Simulation summary

Within HSE06, Pb5S3SeSnTe2 (Cm) (remark: doubtful: it includes the strain energy of another functional's geometry) is found to have an energy of mixing from SnPb5S3Te3 and SnPb5S3Se3 in the Cm structure of -1.123 meV/atom.